DFT results

Within r2SCAN, Ta$_{4}$NiPt in I422, #97 is found to have a density of electronic states g(E) within roughly 0.4 eV on either side of the Fermi level of 0.742 states/eV per atom, a Hill-averaged shear modulus G$_{H}$ of 106.0 GPa, a Young's modulus (Voigt–Reuss–Hill average) of 277.3 GPa, a ΔE$_{mix}$ vs. I4/mcm Ta$_{2}$Ni and I4/mcm Ta$_{2}$Pt of -5.224 meV per atom, a Poisson's ratio (Hill) of 0.308 and a longitudinal wave speed c$_{L}$ in a polycrystal of 4.834 km/s. The (100) surface plane of Al$_{2}$BAs$_{3}$ in I$\bar{4}$m2, #119 (7.5 Å thick film) was studied in r2SCAN, where its γ$_{surf}$ equals 0.8 J/m². The (100) surface of CaCuSn in P4/nmm (4.4 Å film) was studied in PBEsol, where its γ$_{surf}$ equals 0.9 J/m². Bi$_{5}$SbSe$_{3}$Te$_{6}$ in Cm, #8 was studied in rVV10, where its formation enthalpy equals -0.3 eV per atom. Ti substituting for Hf in ScHfZr6 in Amm2 (1 in 4) was studied in PBEsol, where its density of electronic states g(E) within roughly 0.4 eV on either side of the Fermi level equals 1.024 states/eV per atom. Within HSE06, the (100) surface of RbMoPO5Cl in P4/nmm (12.9 Å film) is found to have a net magnetization of 0.1 μB per atom. In$_{2}$HfO$_{5}$ in Cmcm, #63 was studied in HSE06, where its unit-cell parameter a equals 3.943 Å, its lattice parameter b equals 10.75 Å, its length of lattice vector c equals 10.75 Å, its density ρ equals 7.111 g/cm3, its mean NN distance equals 2.057 Å and its shortest interatomic distance equals 2.003 Å. Within r2SCAN+SOC, Ir$_{2}$Al$_{3}$ in P$\bar{3}$m1, #164 is found to have a density of electronic states g(E) within roughly 0.4 eV on either side of the Fermi level of 0.459 states/eV per atom. The (11$\bar{2}$0) surface plane of FeCo$_{3}$ in R$\bar{3}$m, #166 (3.7 Å thick film) was studied in PBEsol, where its work function equals 4.3 eV. Within r2SCAN, a neutral vacant N site (Va$_{N}$) (4-fold site) in RbCaH$_{6}$N$_{3}$ in C2/c, #15 (44-atom supercell) (remark: doubtful: the moment doesn't fit the electron count, so bands are partly filled on this k-mesh) is found to have a total spin moment m$_{s}$ of the cell of 0.614 μB and a max. atomic spin moment m$_{s}$ of 0.008 μB. Within r2SCAN+SOC, a neutral Al-on-Ga antisite (Al$_{Ga}$) in CoGa$_{2}$Al$_{6}$ in P31m, #157 (54-atom supercell) is found to have a density of electronic states g(E) within roughly 0.4 eV on either side of the Fermi level of 0.270 states/eV per atom. Within r2SCAN, the (10$\bar{1}$1) surface plane of Sc$_{3}$Zr$_{2}$N$_{4}$ in R$\bar{3}$m, #166 (11.0 Å thick film) is found to have a density of electronic states g(E) within roughly 0.2 eV on either side of the Fermi level of 0.468 states/eV per atom. A two-dimensional (2D) nanosheet of TaMo$_{3}$S$_{4}$Se$_{4}$ in Pm, #6 (1L) was studied in LDA (remark: doubtful: it includes the strain energy of another functional's geometry), where its formation enthalpy equals -0.9 eV per atom. ScHfIrPd in F$\bar{4}$3m, #216 was studied in PET-OMat-S (machine-learned potential), where its bulk modulus equals 157 GPa. Ga-site Mo (Mo$_{Ga}$) in beta-gallium monoselenide in P6$_{3}$/mmc, #194 (1 out of 16) was studied in rev-vdW-DF2 (remark: doubtful), where its total spin moment m$_{s}$ of the cell equals 1 μB and its max. atomic spin moment m$_{s}$ equals 0.793 μB. ZnTe2V2O10 in P-1 was studied in revTPSS, where its calculated widest band gap in the vicinity of the Fermi level equals 1.976 eV and its calculated energy gap between occupied and unoccupied states equals 1.976 eV. Within PBEsol, the (110) surface plane of Sc$_{2}$RuCo in Fm$\bar{3}$m, #225 (4.4 Å thick film) is found to have a density of electronic states g(E) within roughly 0.2 eV on either side of the Fermi level of 1.466 states/eV per atom, a spin polarization ratio near the Fermi energy of -53.65 % and a max. atomic spin moment m$_{s}$ of 0.697 μB. MgCd2Sn3O6 in P1 was studied in r2SCAN+rVV10, where its calculated widest band gap in the vicinity of the Fermi level equals 1.935 eV and its calculated energy gap between occupied and unoccupied states equals 1.935 eV. Within r2SCAN, S-site Te (Te$_{S}$) (site 1 of 3) in wurtz-stannite Ag$_{2}$CdGeS$_{4}$ (1 out of 16) is found to have a unit-cell parameter a of 7.822 Å, a lattice parameter b of 7.165 Å, a length of lattice vector c of 6.704 Å, a mean dopant–neighbour distance over the 4 closest atoms of 2.728 Å and a per-atom volume change ΔV/V$_{0}$ of 2.142 %. Within GAM, the (10$\bar{1}$1) surface plane of LiSnAs in R$\bar{3}$m, #166 (10.8 Å thick film) is found to have an EA of 3.3 eV. Within PBEsol+DMFT, O-site F (F$_{O}$) in niobium(II) oxide (NbO) in Pm$\bar{3}$m, #221 (1 out of 12) is found to have a highest long-lived on-site d-electron moment in the paramagnetic (PM) phase of 0.203 μB and a largest instantaneous d-electron local moment of 1.605 μB. Within LC-ωPBE, a neutral Li-on-Sn antisite (Li$_{Sn}$) (site 1 of 2) in NaLiSn$_{2}$Br$_{6}$ in R3, #146 (30-atom supercell) (remark: doubtful) is found to have a calculated widest band gap in the vicinity of the Fermi level of 4.526 eV, a total spin moment m$_{s}$ of the cell of 1 μB and a max. atomic spin moment m$_{s}$ of 0.282 μB. The (100) surface plane of VAlO$_{3}$ in P2$_{1}$/m, #11 (9.8 Å thick film) was studied in r2SCAN (remark: not the ground state), where its net magnetization equals 0.4 μB per atom. Within PBEsol, AgCu in P4/mmm, #123 is found to have a bulk modulus of 136 GPa.